1. KCaCO3F (space group No. 187), -2% isotropic strain within the (0001) plane: PET-MAD-S 1.6 (machine-learned potential) elastic strain energy 5.133 meV/atom, mean in-plane stress σ_∥ (positive = tensile) -3.047 GPa
2. GaAl3P4 (space group No. 8), keeping the GaAl3As4 lattice: GGA-PBEsol computed lowest direct bandgap 1.629 eV
3. MoSeTe (space group No. 164), -2.4% isotropic strain within the (0001) plane: PBE+D3(BJ) cell parameter a 3.305 Å, c-axis lattice parameter 13.37 Å, mass density 7.947 g/cc, average nearest-neighbor distance ⟨d_NN⟩ 2.582 Å, shortest Mo–neighbor distance in the first coordination shell 2.524 Å, first-shell Mo bond distance (max.) 2.699 Å
4. Ti2MoCN2 (space group P-3m1), +1.6% uniaxial strain along [1-100]: r²SCAN volume per atom 10 A^3/atom
5. BaWO3 (space group No. 221): GGA-PBEsol (remark: without LO-TO splitting) highest-frequency Γ mode without LO–TO splitting 601 cm⁻¹
6. CdSnSb2 (space group No. 160): LDA volume per atom 33 A^3/atom
7. In5AlAs6 (space group No. 115), at a pressure of 6 GPa: r²SCAN cell parameter a 4.154 Å, c-axis lattice parameter 17.59 Å, mass density 5.746 g/cc, average nearest-neighbor distance ⟨d_NN⟩ 2.530 Å, ⟨d⟩ from the As site to its 4 NNs 2.544 Å
8. Cu2PdH2 (space group No. 139): rSCAN (remark: doubtful: it includes the strain energy of another functional's geometry) ΔH_f 0.0 eV atom⁻¹
9. VAlN (space group No. 129): r²SCAN N(E) within ~0.2 eV of E_F 0.559 states/eV per atom
10. half-Heusler NbFeBi: WC effective mass of electrons 0.34 m_e
11. WZrS2Te2 (space group No. 187), keeping the WReS2Te2 lattice: PBE+D3(BJ) average nearest-neighbor distance ⟨d_NN⟩ 2.621 Å, ⟨d⟩ from the Zr site to its 6 NNs 2.532 Å
12. Ta3V3B8 (space group Cm), -1.2% biaxial strain in the (001) plane: r²SCAN N(E) within ~0.4 eV of E_F 0.326 states/eV per atom, elastic strain energy 5.797 meV/atom, mean in-plane stress σ_∥ (positive = tensile) -8.169 GPa
13. SrTiO3 (space group No. 99): GGA-PBE mass density 4.945 g/cc, average nearest-neighbor distance ⟨d_NN⟩ 2.080 Å, cell parameter a 3.935 Å, c-axis lattice parameter 3.980 Å, ⟨d⟩ from the Sr site to its 12 NNs 2.794 Å [expt.: SrTiO3 (Pm-3m): density 5.1 g/cm³]
14. Ga3AsSb2 (space group No. 156): GGA-PBEsol ΔH_f -0.2 eV atom⁻¹
15. In2GaAlSb4 (space group No. 8), +1.5% isotropic strain within the (001) plane: MACE-MPA-0 (machine-learned potential) volume per atom 33 A^3/atom
16. GaP, -2% isotropic strain within the (110) plane: PBEsol0 computed lowest direct bandgap 3.448 eV [expt.: unstrained GaP (F-43m): smallest direct gap 2.78 eV (298 K, at zone centre)]